First-principles data

According to r²SCAN+rVV10, the reaction O-H* + AlMe2(OiPr) → O-AlMe(OiPr)* + CH4 (first ligand exchange) on hydroxylated monoclinic HfO2 (-111) with terminal OH, bridging OH and H2O densities of 2.3, 2.3 and 2.3 nm⁻² respectively (slab model with a 1.31 nm² lateral cell) (remark: this method missed its lab check on barriers) has an E_TS relative to separated reactants of -1.88 eV and a reverse activation energy from the adsorbed products of 2.39 eV.
At the HSE06 on r²SCAN geometries level, an O atom (of a hydroxyl; neighbours Zn at 1.88 Å (which has 4 O), In at 2.11 Å (6 O); H at 0.980 Å; 0.98 Å from the defect) at interstitial H (charge -1; as a hydroxyl; nearest metals Zn at 2.3 Å, Ga at 2.5 Å, In at 2.7 Å, In at 3.0 Å and Ga at 3.1 Å) in amorphous In-Ga-Zn-O (In:Ga:Zn = 2:3:1) (remark: such values missed their lab check; a learned potential made the glass; it may ionize in a larger cell; metals trap two of the electrons, and in HSE06 such forms are almost never as stable as charge +1; includes a lasting rearrangement of the glass; the sign means little, as η is near 1) shows a ¹⁷O quadrupolar coupling constant C_Q of 5.68 MHz and a η_Q of 0.90.
At the CCSD(T)//ωB97X-D3(BJ) level, the gas-phase dissociative ionization e⁻ + Sc(NH2)(OEt)2 → Sc(OEt)2⁺ + NH2 + 2 e⁻ (remark: not checked against measurements) shows a thermochemical threshold E_th(0 K) of 9.94 eV.
At the transition-state theory with Eckart tunneling on ωB97M-V//ωB97X-D3(BJ) level, the gas-phase reaction between RhH(CO)4 and atomic Cl yielding Rh(CO)4 and HCl by abstraction (remark: not checked against measurements; in ωB97M-V at 300 °C it's limited by collisions, so only an upper bound; overstated, as the saddle lies below the reactants) shows a log10 of the fraction of collisions leading to reaction at 100 °C (high-pressure limit) of 0.0, a log10 of the fraction of collisions leading to reaction at 200 °C (high-pressure limit) of 0.0, a log10 of the fraction of collisions leading to reaction at 300 °C (high-pressure limit) of 0.0 and a log10 of the fraction of collisions leading to reaction at 400 °C (high-pressure limit) of 0.0.
According to r²SCAN, one fluorine atom introduced into the amorphous Ir45Ta55 structure (one model cell, bottleneck saddle of the easiest infinite path, saddle neighbours Ta 2.06/2.07/2.10/2.43 Å, ZPE not included) (remark: not checked against measurements; a site's energy may be too low, if the glass itself settled; a most stable site has a host atom moved to another place, and a lower one may have been missed; the search's rougher settings may have chosen the wrong site or path; an unconverged hop may be higher; for H in metallic glasses such barriers are mostly above the measured ones; a learned potential made the glass) has an activation energy for diffusion Q_d of 2.01 eV.
According to HSE, the (Ga_As + Ga_As) complex in cubic gallium arsenide (charge -1, spin 1/2, about C1 symmetry, nucleus: Ga with 3 As at 2.45 Å and 1 Ga at 2.55 Å, 2.55 Å from the atom with the most spin) (remark: sensitive to the k-mesh; the isotropic part lacks core polarization) has an isotropic hf interaction constant a of ⁶⁹Ga of 269 MHz and an axial hyperfine coupling constant b of ⁶⁹Ga (with A∥ = a + 2b) of 61.5 MHz.
According to rev-vdW-DF2, CH3N(CH2)CH2* → CH2N(CH2)CH2* + H* on Pt(111) (remark: not checked against measurements) has a reaction energy for separately adsorbed reactants and products of -0.32 eV.
At the harmonic transition-state theory on r²SCAN+rVV10//rev-vdW-DF2 level, the bond-breaking step HCHO* → HCO* + hydrogen adatom on molybdenum (110) with a preadsorbed C6H6 density of 1.7 nm⁻² (slab area 1.75 × 10⁻¹⁴ cm² per cell) (remark: the same calculation in rev-vdW-DF2 missed its lab check on clean surfaces' barriers; any barrier to entering the layer is left out) shows a log10 of the reactive sticking coefficient at 300 °C, neglecting site blocking by the layer of 0.0.
According to HSE, the point defect W_i in cristobalite-like germanium diselenide [I-42d, No. 122] has a d_min(W–Se), q = +3 of 2.56 Å, a d_min(W–Se), q = +2 of 2.57 Å, a d_min(W–Se), q = +1 of 2.48 Å, a d_min(W–Se), q = 0 of 2.48 Å, a d_min(W–Se), q = -1 of 2.29 Å and a d_min(W–Se), q = -2 of 2.22 Å.
At the HSE level, the (N_B + H_i) complex in h-boron nitride [P6_3/mmc, No. 194] (at the measured lattice, charge -2, spin 1/2, about C1 symmetry, nucleus: N with 3 B at 1.43 to 1.47 Å, 3.06 Å from the atom with the most spin) shows a nitrogen-14 hyperfine interaction tensor eigenvalue closest to zero of 4.16 MHz, a principal component of A(¹⁴N) with the second-largest magnitude of 4.34 MHz, a ¹⁴N HFC tensor principal value of greatest magnitude of 6.77 MHz and a core polarisation term of the ¹⁴N isotropic HFCC of -0.50 MHz.
At the RPBE level, intergranular nitrogen diffusion along the Σ3(112)[1-10] symmetrical tilt boundary in fcc iridium (remark: the same calculation in r2SCAN missed its lab check) shows a ΔE for moving the solute from its most stable bulk Ir site to the segregation site (negative = downhill) of -0.59 eV.
At the r²SCAN level, an In atom (bonded to 5 O; 3.51 Å from the defect) at interstitial H (charge -1; as H on metal; nearest metals In at 1.8 Å, In at 1.9 Å, In at 3.0 Å, In at 3.5 Å and Zn at 3.6 Å) in a-In-Zn-O (cation ratio In:Zn = 5:1) (remark: not checked against measurements; a learned potential made the glass; usually not the lowest form at this charge; without the cell's charged background, about 0.2 eV higher per unit of positive charge; with the core hole its sign may differ) shows a ΔE_B(In 1s, initial state) with respect to the pristine-film In average of -0.09 eV and a change in the atom's initial-state In 1s binding energy on introducing the defect of -0.03 eV.